Calculated properties

crystal & space group & method & remark & highest zone-center phonon [cm-1] \\
\hline
Nb$_{4}$GeSe$_{8}$ & F$\bar{4}$3m & DFT (PBEsol) & without LO-TO splitting & 295 \\
Ca$_{2}$CdO$_{3}$ & Immm & SevenNet-l3i5+D3(BJ) (machine-learned potential) & without LO-TO splitting & 407 \\
Pb$_{3}$Sn$_{2}$SeTe$_{4}$ & I4/mmm & DFT (PBEsol) & without LO-TO splitting & 114 \\
HfV$_{2}$B$_{6}$ & P6/mmm & SevenNet-l3i5 (machine-learned potential) & without LO-TO splitting & 920 \\
VNi$_{5}$ & Cmmm & DFT (PBEsol) & without LO-TO splitting & 289 \\
Cs$_{2}$BaSn$_{2}$S$_{4}$ & C2/m & PET-OMAD-S (machine-learned potential) & without LO-TO splitting & 280 \\
CoPdGe2Si2 & R3m & MACE-MPA-0 (machine-learned potential) & without LO-TO splitting & 284 \\
Y$_{3}$Sb$_{2}$Se & P$\bar{3}$m1 & PET-OMAD-S (machine-learned potential) & without LO-TO splitting & 187 \\
CdSn$_{4}$Se$_{5}$ & I4/mmm & PET-OMat-S (machine-learned potential) & without LO-TO splitting & 152 \\
Ir$_{2}$InO$_{6}$ & P$\bar{3}$1m & SevenNet-l3i5 (machine-learned potential) & without LO-TO splitting & 620 \\
Cu$_{2}$HgGeS$_{2}$Te$_{2}$ & Fmm2 & DFT (r2SCAN) & without LO-TO splitting & 315 \\
Ti$_{2}$V$_{2}$W$_{3}$ & R$\bar{3}$m & DFT (PBEsol) & without LO-TO splitting & 266 \\